First-principles data

## Ge_In near the a-HfO$_{2}$/a-In$_{2}$O$_{3}$ interface, within non-crystalline In$_{2}$O$_{3}$, 3.1 Å from interface no. 1
r²SCAN results
remark: one site in one model; a metastable level in HSE06; the glass itself may hold the carrier; includes a wider rearrangement of the stack; involves a charge at which the stack's own anions bond to each other; the same calculation in HSE06 missed its lab check
trap energy E$_{T}$ − E$_{V}$ for the +3/+2 transition, with respect to the a-In$_{2}$O$_{3}$ valence band: 1.03 eV

## Ni$_{3}$Sn$_{4}$ (C2/m, #12)
TASK results
remark: not checked against measurements
specific Sharvin conductance, (111) plane: 0.568 ×10¹⁵ S/m²
average Sharvin conductance per unit area over all plane orientations: 0.526 ×10¹⁵ S/m²

## O vacancy near the interface of SiO$_{2}$ on Si$_{0.5}$Ge$_{0.5}$(001) strained to Si, 5.7 Å into the amorphous SiO2 from interface 1, total charge +1, reaction: Si-H-Si → Si-Si + H on a nearby anion
HSE results
remark: one path at one site in one model; not checked against measurements
ΔE‡ (forward): 2.46 eV

## amorphous InGaZnO_x (In/Ga/Zn molar ratio 1/2/1), O atom (bonded to 2 In and 1 Ga; 3.60 Å from the defect) at an O vacancy holding one H (charge -1; as H on metal; the missing O was bonded to 2 In and 1 Ga; nearest metals Zn at 1.6 Å, Ga at 1.7 Å, In at 2.3 Å, In at 2.5 Å and In at 3.7 Å)
r²SCAN results
remark: not checked against measurements; a learned potential made the glass; metals trap two of the electrons, and in HSE06 such forms are almost never as stable as charge +1; without the cell's charged background, about 0.2 eV higher per unit of positive charge; with the core hole its sign may differ
initial-state ΔBE(O 1s) vs. the O mean in the defect-free film: -0.24 eV
change in the atom's initial-state O 1s binding energy on introducing the defect: -0.01 eV

## monoclinic As2Se3 (P21/c), Pt on As's site, on the 4e site with 3 Se neighbours at a mean 2.42 Å
DD-RSH-CAM results
0–0 transition energy for hole capture starting from charge state -1: 1.28 eV
E$_{rel}$ (h⁺ capture at q = -1): 0.52 eV
mean phonon energy E$_{ph}$ for capture of a hole by the -1 charge state: 11 meV
lower limit of the Huang-Rhys parameter for hole capture at q = -1: 48.8
classical activation barrier to radiationless hole capture at a centre of charge -1: 0.28 eV
PL band maximum ħω_max for radiative capture of a VBM hole in charge state -1: 0.76 eV

## ZrO$_{2}$ in the polar orthorhombic phase (space group Pca2_1, No. 29) with uncompensated V_O on 3.12% of O sites, (001) film at -2% biaxial strain (Zr$_{32}$O$_{62}$ cell), homogeneous polar-to-reversed-polar path via tetragonal symmetry
DFT-LDA results
remark: not checked against measurements
ferroelectric switching barrier: 38.6 meV per formula unit
relative energy of the reversed state (initial state = 0, dopants not redistributed): 0.2 meV per formula unit
spontaneous polarization P$_{s}$ (half the switched charge along c): 63.6 μC/cm2

## bixbyite In2O3 (Ia-3), N on O's site next to Zn on In's site, charge +1, spin 1/2, on the In site with 6 O at a mean 2.19 Å, about C1 symmetry, nucleus: In with 5 O at 2.09 to 2.19 Å, 3.44 Å from the atom with the most spin
HSE results
remark: the isotropic part lacks core polarization
principal ¹¹⁵In hyperfine coupling constant of smallest magnitude: -6.42 MHz
intermediate-magnitude principal value of the ¹¹⁵In hyperfine tensor: -10.6 MHz
principal ¹¹⁵In hyperfine coupling constant of largest magnitude: -11.4 MHz

## SiHCl$_{3}$* → SiHCl$_{2}$* + Cl* on Br-precovered, Si-terminated tetragonal WSi$_{2}$(112) (6.4 Br/nm²), cell cross-section 1.24 nm^2
harmonic transition-state theory on optB88-vdW//rev-vdW-DF2 results
remark: the same calculation in rev-vdW-DF2 missed its lab check on clean surfaces' barriers; the layer has a lower arrangement that the search missed; the barrier may be too high, as the path starts above the reactants' lowest state; the surface itself rearranges; the layer rearranges into a higher form than its reference, and a lower one may exist
log10(s$_{r}$) at 300 °C, with s$_{r}$ the reactive sticking coefficient without blocking by the layer: -17.9

## reaction SiH$_{2}$I$_{2}$* → SiHI$_{2}$* + H* on Ru/Si-terminated CsCl-type RuSi(110) precovered with 7.2 Cl per nm², cell cross-section 0.97 nm^2
optB88-vdW//rev-vdW-DF2 results
remark: the same calculation in rev-vdW-DF2 missed its lab check on clean surfaces' barriers; the surface itself rearranges; the layer rearranges into a higher form than its reference, and a lower one may exist; it binds differently on the clean surface; the clean surface's value is doubtful
transition-state destabilization relative to the clean surface, both energies referenced to the gas (positive = less stable): 1.74 eV

## a single Sb adatom at a B step (with a triangular microfacet) of Hf(0001)
GGA-PBEsol results
minimum Hf distance at the step's foot: 2.96 Å
absolute value of the Hirshfeld magnetic moment at the step's foot: 0.00 μB

## reaction NbCp2* → Nb(Cp)* + (Cp)* on Si-terminated NbSi2(10-12)
harmonic transition-state theory on RPBE//rev-vdW-DF2 results
remark: an adsorbate's ring lies on the surface, and has nearly left its metal
log₁₀ of the forward rate constant k$_{f}$ (s⁻¹) at 200 °C: 12.4
log₁₀ of the forward rate constant k$_{f}$ (s⁻¹) at 300 °C: 12.6
log₁₀ of the forward rate constant k$_{f}$ (s⁻¹) at 400 °C: 12.7

## amorphous ternary oxide containing indium and gallium in a mole ratio of 1 to 5, O atom (bonded to 1 In and 2 Ga; 3.64 Å from the defect) at interstitial H (charge -1; as a hydroxyl; nearest metals Ga at 2.4 Å, In at 2.6 Å, Ga at 2.6 Å, Ga at 2.9 Å and In at 3.2 Å)
LAK on r2SCAN geometries results
remark: such values missed their lab check; a learned potential made the glass; metals trap two of the electrons, and in HSE06 such forms are almost never as stable as charge +1; includes a lasting rearrangement of the glass
¹⁷O quadrupole coupling C_Q (eQV_zz/h): 5.19 MHz

## 4H-SiC (P63mc), Si on C's site next to Ti on Si's site, 4H polytype, charge +1, C3v symmetry
PBEsol at r2SCAN's lattice results
average Si–Si bond length over 3 bonds to the defect Si: 2.203 Å

## V_O defect in the interface region of Al$_{2}$O$_{3}$ on Ge(001), amorphous Al$_{2}$O$_{3}$ side, 0.4 Å from Ge/Al$_{2}$O$_{3}$ interface 1 at the upper Ge(001) face, site with 1 Al and 2 Ge as bonded neighbors
HSE results
remark: one site in one model; one charge is only metastable; includes a wider rearrangement of the stack; the carrier is trapped on other atoms nearby; its rebonding leaves an atom further out short of a bond; not converged with the cell's size; this method missed its lab check
trap energy E$_{T}$ − E$_{V}$ for the 0/-2 transition, with respect to the a-Al$_{2}$O$_{3}$ valence band: 3.16 eV
thermodynamic transition level (0/-2), energy below the conduction band minimum of amorphous Al$_{2}$O$_{3}$: 2.28 eV

## single W adatom on the Cu_0.75Pd_0.25 top layer of Cu(100)
transition-state theory on RPBE with r2SCAN+rVV10's prefactor results
remark: not checked against measurements; functionals disagree on its spin; the added element's arrangement is assumed; the prefactor is assumed, and may be tenfold off
k$_{ex}$ per path, adatom ↔ surface atom (T = 25 °C): 2e+06 s⁻¹
k$_{ex}$ per path, adatom ↔ surface atom (T = 100 °C): 3.5e+07 s⁻¹
k$_{ex}$ per path, adatom ↔ surface atom (T = 250 °C): 9.2e+08 s⁻¹
k$_{ex}$ per path, adatom ↔ surface atom (T = 400 °C): 5.6e+09 s⁻¹

## interstitial Co in amorphous ZrO$_{2}$, ground-state site in each structural model, averaged over models
HSE06 on r2SCAN geometries results
remark: not checked against measurements; a learned potential made the glass
(3+/2+) triple donor level above the valence band: 1.32 eV
(2+/+) double donor level above the valence band: 3.91 eV

## hexagonal gallium(III) nitride, manganese dopant on a gallium site, charge +1, spin 3/2, about Cs symmetry, nucleus: Ga with 4 N at 1.93 to 2.00 Å, 3.2 Å from the atom with the most spin, mean of 2 alike
PBEsol on HSE06 geometries results
e²qQ/h for ⁶⁹Ga: 15.6 MHz
Voronoi atomic spin population ρ: 0.012 electrons

## CoSi (cobalt monosilicide) (P2$_{1}$3, #198), B20 structure, (001)[110] shear, other stresses relaxed
r²SCAN results
remark: not checked against measurements; the crystal gives way abruptly
critical engineering shear strain at the stress peak: 24.5 %

## TiSi (titanium monosilicide) (Pnma, #62), gallium dopant on a titanium site
PBEsol on r2SCAN geometries results
remark: not checked against measurements
dissolution energy of Ga with elemental bulk Ga and Ti as reference states: 3.57 eV

## SiO2 on 4H-SiC(11-20), N on C's site with added H (charge 0; 2.1 Å into the 4H-SiC from the interface; nearest its centre are H at 1.0 Å, N at 1.0 Å and Si at 1.9 Å) in a stack
PBEsol on HSE06 geometries results
remark: atoms' shifts narrowly missed their lab check; one small model of the interface
initial-state contribution to the defect-induced Si 2p binding-energy shift ΔE$_{B}$ of an individual atom 1.9 Å from the defect center (algebraically lower of 2 distinct shifts at that distance): 0.31 eV
defect-induced Si 2p XPS binding energy shift in the initial-state approximation for the one atom of the higher-valued of 2 types located 1.9 Å from the center of the defect: 0.37 eV
initial-state C 1s BE with the defect minus that without it, for one atom 2.1 Å from the defect center: -1.78 eV
initial-state Si 2p BE with the defect minus that without it, for one atom 2.4 Å from the defect center: 0.08 eV
defect-induced C 1s XPS binding energy shift in the initial-state approximation, averaged over 2 atoms located 2.6 Å from the center of the defect: -0.04 eV
initial-state Si 2p BE with the defect minus that without it, for one atom 2.7 Å from the defect center: 0.32 eV

## transition state of the gas-phase abstraction Ru(MeCp)2 + NH2 → Ru(cyclo[C(CH2)CHCHCHCH])(MeCp) + NH3, on the doublet surface
ωB97X-D3(BJ) results
breaking carbon–hydrogen bond distance: 1.29 Å
MBO(C–H) for the breaking bond: 0.60
r(N–H) for the bond being formed: 1.30 Å
BO_Mayer(N–H) of the forming bond: 0.48

## Ru (P63/mmc), ordered alloy with Ta on 1 of 16 Ru sites, neutral Ru15Ta cell of symmetry P-6m2, in tension along [0001], other stresses relaxed
r²SCAN results
remark: run without spin, though a magnetic state lies lower at the highest stress
lateral strain ε$_{lat}$ normal to the plane containing the load axis and [2$\bar{1}$$\bar{1}$0] at 1% longitudinal tensile strain: -0.2 %
lateral strain ε$_{lat}$ normal to the plane containing the load axis and [2$\bar{1}$$\bar{1}$0] at 2.5% longitudinal tensile strain: -0.6 %
lateral strain ε$_{lat}$ normal to the plane containing the load axis and [2$\bar{1}$$\bar{1}$0] at 5% longitudinal tensile strain: -1.0 %
lateral strain ε$_{lat}$ normal to the plane containing the load axis and [2$\bar{1}$$\bar{1}$0] at 7.5% longitudinal tensile strain: -1.4 %
lateral strain ε$_{lat}$ normal to the plane containing the load axis and [2$\bar{1}$$\bar{1}$0] at 8.8% longitudinal tensile strain: -1.6 %
lateral strain ε$_{lat}$ normal to the plane containing the load axis and [2$\bar{1}$$\bar{1}$0] at 10% longitudinal tensile strain: -1.8 %

## bare GaAs(110), C atom (bonded to 3 H and N; C-N 1.47 Å; one of 2 alike) of intact adsorbed Sn(NMe2)4, coverage 0.74 per nm²
PBEsol ΔSCF on r2SCAN+rVV10 geometries results
remark: its lab check passed, but had no case like this; partly dissociated, with a bond stretched by over 18%
C 1s binding energy (referenced to the vacuum level of the adsorbate-free surface, calibrated to one measured line): 290.03 eV

## Al- and Mo-codoped o-HfO$_{2}$ (Pca2₁), Al at 6.25% and Mo at 3.12% of the cation sublattice, unstressed, one Hf$_{29}$Al$_{2}$MoO$_{64}$ SQS, +P to −P along the lowest unconstrained path located, 32 f.u. switched
DFT-LDA results
remark: not checked against measurements; the saddle is unconfirmed
ferroelectric switching barrier: 39.7 meV per formula unit